Computed values

Formula & Symmetry & System & Theory & Result \\
\hline
alpha-quartz silicon dioxide & - & oxygen self-interstitial ($\mathrm{O_{i}}$), charge +1, C1 symmetry, atom: the defect's O, with 1 O and 1 Si as neighbours & PBEsol at r²SCAN's lattice & single-atom (Einstein) wavenumber (stiffest axis, with all other atoms held) 841 cm-1 \\
beta-silicon nitride & - & complex of a magnesium substitutional on silicon and a nitrogen vacancy ($\mathrm{Mg_{Si}}$–$\mathrm{V_{N}}$), charge -1, Cs symmetry, atom: the defect's Mg, with 3 N as neighbours & DFT-r2SCAN & single-atom (Einstein) wavenumber (stiffest axis, with all other atoms held) 480 cm-1; single-atom (Einstein) wavenumber (middle axis, with all other atoms held) 423 cm-1; single-atom (Einstein) wavenumber (softest axis, with all other atoms held) 291 cm-1 \\
4H-SiC & P63mc & B on C's site next to interstitial O, 4H polytype, charge +1, Cs symmetry, atom: the defect's O, with 1 B and 2 Si as neighbours & DFT-r2SCAN & single-atom (Einstein) wavenumber (stiffest axis, with all other atoms held) 834 cm-1; single-atom (Einstein) wavenumber (middle axis, with all other atoms held) 629 cm-1; single-atom (Einstein) wavenumber (softest axis, with all other atoms held) 305 cm-1 \\
c-silicon & - & complex of a fluorine interstitial and an oxygen interstitial ($\mathrm{F_{i}}$–$\mathrm{O_{i}}$), charge +1, C1 but nearly Cs symmetry, atom: the defect's F, with 2 Si as neighbours & DFT-r2SCAN & single-atom (Einstein) wavenumber (stiffest axis, with all other atoms held) 543 cm-1; single-atom (Einstein) wavenumber (middle axis, with all other atoms held) 303 cm-1; single-atom (Einstein) wavenumber (softest axis, with all other atoms held) 147 cm-1 \\
monoclinic HfO2 & P21/c & Sn on Hf's site next to interstitial O, charge 0, at a 3-fold site of O, C1 symmetry, atom: the defect's O, with 1 O and 3 Hf as neighbours & DFT-r2SCAN & single-atom (Einstein) wavenumber (stiffest axis, with all other atoms held) 676 cm-1; single-atom (Einstein) wavenumber (middle axis, with all other atoms held) 426 cm-1; single-atom (Einstein) wavenumber (softest axis, with all other atoms held) 281 cm-1 \\
θ-aluminium oxide & - & complex of a hafnium substitutional on aluminum and a silicon substitutional on aluminum ($\mathrm{Hf_{Al}}$–$\mathrm{Si_{Al}}$), charge 0, Cs symmetry, atom: the defect's Si, with 4 O as neighbours & PBEsol at r²SCAN's lattice & single-atom (Einstein) wavenumber (stiffest axis, with all other atoms held) 506 cm-1 \\